Computed values

## tantalum hemicarbide(10-10) surface [P6_3/mmc, no. 194]
DFT (r2SCAN) results
γ_surf: 2.59 J/m²

## ScGa2Al(111) surface [P4/mmm, no. 123]
DFT (r2SCAN) results
γ_surf: 1.00 J/m²

## Ca2Ti4O7(101) surface [I4/mmm, no. 139]
DFT (r2SCAN) results
γ_surf: 1.01 J/m²

## Th5Ag2Sb(101) surface [I4/mcm, no. 140]
r2SCAN+rVV10 results
γ_surf: 1.36 J/m²